Calculated properties

GGA-PBEsol predicts that PbSi<sub>3</sub>C<sub>3</sub>Sn (space group Pm) (with the lattice vectors of GeSi<sub>3</sub>C<sub>3</sub>Sn) has an electronic DOS in a window of about ±0.2 eV centered on the Fermi energy of 0.209 states/eV per atom.
mBEEF predicts that YPt<sub>2</sub>In (space group Fm-3m) has an electronic DOS in a window of about ±0.2 eV centered on the Fermi energy of 0.418 states/eV per atom and an average Fermi velocity of 8.781 10⁵ m/s.